DFT results

SrCa2Bi2 [P-3m1] by DFT-PBEsol => E_f -0.9 eV per atom
PdIBr [No. 31] by HSE06+D3 => E_f -0.3 eV per atom